Simulation summary

SeV2 (P4/nmm, #129) by PBEsol+DMFT -> largest paramagnetic-state d-shell local moment at long times 0.260 μ_B, largest equal-time local magnetic moment of any d shell 1.903 μ_B, quasiparticle mass enhancement 1.303
FeGeNi6 (P4/mmm, #123) by PBEsol+DMFT -> largest paramagnetic-state d-shell local moment at long times 2.599 μ_B, largest equal-time local magnetic moment of any d shell 2.805 μ_B
HfPV2 (Cmcm, #63) by PBEsol+DMFT -> largest paramagnetic-state d-shell local moment at long times 0.161 μ_B, largest equal-time local magnetic moment of any d shell 1.856 μ_B
CrHf2Mn3 (R-3m, #166) by PBEsol+DMFT -> largest paramagnetic-state d-shell local moment at long times 0.671 μ_B, largest equal-time local magnetic moment of any d shell 2.126 μ_B, quasiparticle mass enhancement 1.633
VFePtPd (I-4m2), (100) surface, 5.6 Å film by PBEsol+DMFT -> largest paramagnetic-state d-shell local moment at long times 2.776 μ_B, largest equal-time local magnetic moment of any d shell 3.070 μ_B
fcc Cu, substitutional Rh atom, substitution level 1/27 by PBEsol+DMFT -> largest paramagnetic-state d-shell local moment at long times 0.052 μ_B, largest equal-time local magnetic moment of any d shell 1.072 μ_B
MoTe4V (P-3m1, #164), neutral Mo antisite on the Te site (site 3 of 4), periodic cell with 36 atoms by PBEsol+DMFT -> largest paramagnetic-state d-shell local moment at long times 0.851 μ_B, largest equal-time local magnetic moment of any d shell 2.059 μ_B
Ni8Ti (I4/mmm, #139) by PBEsol+DMFT -> largest paramagnetic-state d-shell local moment at long times 0.185 μ_B, largest equal-time local magnetic moment of any d shell 1.609 μ_B, quasiparticle mass enhancement 1.808
Hf2Te8TiV (C2/m, #12) by PBEsol+DMFT -> largest paramagnetic-state d-shell local moment at long times 1.814 μ_B, largest equal-time local magnetic moment of any d shell 2.422 μ_B, quasiparticle mass enhancement 2.621
CuGaRhTa (F-43m, #216), neutral missing Cu atom, periodic cell with 32 atoms by PBEsol+DMFT -> largest paramagnetic-state d-shell local moment at long times 0.043 μ_B, largest equal-time local magnetic moment of any d shell 1.232 μ_B
Al4RhSi2Sr (P4/mmm, #123), Tl atom occupying an Al lattice site, substitution level 1/16 by PBEsol+DMFT -> largest paramagnetic-state d-shell local moment at long times 0.024 μ_B, largest equal-time local magnetic moment of any d shell 1.076 μ_B
Ba2LaO6Ta (R-3, #148), Cu atom occupying a Ta lattice site, substitution level 1/4 by PBEsol+DMFT -> largest paramagnetic-state d-shell local moment at long times 0.000 μ_B, largest equal-time local magnetic moment of any d shell 0.945 μ_B
F4LiV (Cmmm, #65) by PBEsol+DMFT -> largest paramagnetic-state d-shell local moment at long times 1.967 μ_B, largest equal-time local magnetic moment of any d shell 2.085 μ_B
FeMg4Pd4Pt5 (C2/m, #12), closely spaced impurity pair by PBEsol+DMFT -> largest paramagnetic-state d-shell local moment at long times 2.764 μ_B, largest equal-time local magnetic moment of any d shell 2.890 μ_B
Bi2HfP2Ti3 (P3m1, #156) by PBEsol+DMFT -> largest paramagnetic-state d-shell local moment at long times 0.093 μ_B, largest equal-time local magnetic moment of any d shell 1.646 μ_B, quasiparticle mass enhancement 1.144
AsCoPd5 (P4/mmm, #123), neutral missing Pd atom (11-fold site), periodic cell with 28 atoms by PBEsol+DMFT -> largest paramagnetic-state d-shell local moment at long times 1.905 μ_B, largest equal-time local magnetic moment of any d shell 2.006 μ_B
CoNbTe2 (Cmce, #64), ultrathin sheet, 1-layer by PBEsol+DMFT -> largest paramagnetic-state d-shell local moment at long times 0.329 μ_B, largest equal-time local magnetic moment of any d shell 1.738 μ_B, quasiparticle mass enhancement 1.409
S4VW (Pmma, #51), ultrathin sheet, 2-layer slab by PBEsol+DMFT -> largest paramagnetic-state d-shell local moment at long times 0.320 μ_B, largest equal-time local magnetic moment of any d shell 1.802 μ_B, quasiparticle mass enhancement 1.234
Ga2Ir4MgNi (P4/mmm, #123) by PBEsol+DMFT -> largest paramagnetic-state d-shell local moment at long times 0.380 μ_B, largest equal-time local magnetic moment of any d shell 1.081 μ_B
BaMnP2Se8 (P-3, #147), Sb atom occupying a P lattice site, substitution level 1/6 by PBEsol+DMFT -> largest paramagnetic-state d-shell local moment at long times 3.508 μ_B, largest equal-time local magnetic moment of any d shell 3.708 μ_B
CGe2La2Mn2 (C2/m, #12), (010) face, film 4.1 angstroms in thickness by PBEsol+DMFT -> largest paramagnetic-state d-shell local moment at long times 2.568 μ_B, largest equal-time local magnetic moment of any d shell 2.987 μ_B
Co5Ni (P-62m, #189) by PBEsol+DMFT -> largest paramagnetic-state d-shell local moment at long times 0.799 μ_B, largest equal-time local magnetic moment of any d shell 1.623 μ_B, quasiparticle mass enhancement 2.230
FeNi2Pt (I-4m2, #119), (100) face, film 5.4 angstroms in thickness by PBEsol+DMFT -> largest paramagnetic-state d-shell local moment at long times 2.899 μ_B, largest equal-time local magnetic moment of any d shell 3.013 μ_B
Au4MgTi (Cmmm, #65), (010) face, film 4.3 angstroms in thickness by PBEsol+DMFT -> largest paramagnetic-state d-shell local moment at long times 0.973 μ_B, largest equal-time local magnetic moment of any d shell 1.824 μ_B, quasiparticle mass enhancement 1.725